Simulation summary

PET-OMat-S (machine-learned potential) run on BaPd₂Al (space group R3̄m, No. 166), Pb_Al, 1 in 8 finished: energy of substitution = 0.98 eV
PBEsol run on Ba₃NiO₄ (space group R3̄c, No. 167), Sn_Ni, 1 in 4 finished: energy of substitution = -0.83 eV
r²SCAN run on Zn2SbNi3O8 (space group R-3m), In substituting for Zn, 1 in 4 (remark: not the ground state) finished: energy of substitution = -0.25 eV
SevenNet-l3i5 (machine-learned potential) run on Sc₄AsSbBi₂ (space group P2/m, No. 10), P_Bi (site 1 of 2), 1 in 8 finished: energy of substitution = -0.66 eV
r²SCAN run on SrMg6Ge2 (space group P4/mmm), As substituting for Ge, 1 in 8 finished: energy of substitution = -0.77 eV
WC run on alpha-calcium difluoride, Nb_Ca, 1 in 8 (remark: doubtful: it includes the strain energy of another functional's geometry) finished: energy of substitution = 7.50 eV
r²SCAN+D3(BJ)-ATM run on Ga₃AlN₃P (space group Pm, No. 6), Zn_Ga (site 1 of 3), 1 in 12 finished: energy of substitution = 0.67 eV
PBEsol run on molybdenum mononitride (space group P6₃/mmc, No. 194), Hf_Mo (site 1 of 2), 1 in 36 (remark: doubtful) finished: energy of substitution = -2.13 eV
r²SCAN+SOC run on InGa₅As₄Sb₂ (space group Pmm2, No. 25), Si_Ga (site 3 of 5), 1 in 10 (remark: doubtful: it includes the strain energy of another functional's geometry) finished: energy of substitution = 1.52 eV
r²SCAN run on LaCuGa (space group P31m, No. 157), Mg_Cu (next to 3 Ga and 6 La), 1 in 18 finished: energy of substitution = 0.91 eV
HSE06+D3(BJ) run on TaCoTe₂ (space group P2₁/c, No. 14), Se_Te (5-fold site), 1 in 16 finished: energy of substitution = -0.39 eV
PET-OMat-S (machine-learned potential) run on ZrGa2-type TiAl₂, Fe_Al (site 3 of 3), 1 in 24 finished: energy of substitution = 0.65 eV
PBEsol run on KLa₂TaO₆ (space group R3, No. 146), Cs_K, 1 in 4 finished: energy of substitution = 0.51 eV
HSE06 run on WC-type niobium(III) nitride (space group P6̄m2, No. 187), Ni_Nb, 1 in 18 (remark: doubtful: it includes the strain energy of another functional's geometry) finished: energy of substitution = 4.05 eV
SevenNet-l3i5 (machine-learned potential) run on Co₂Al₃ (space group I4/mmm, No. 139), Mn_Co, 1 in 10 finished: energy of substitution = 0.64 eV
MS0 run on TaAlB (space group C2/c), Ga substituting for B, 1 in 10 (remark: doubtful: it includes the strain energy of another functional's geometry) finished: energy of substitution = 2.46 eV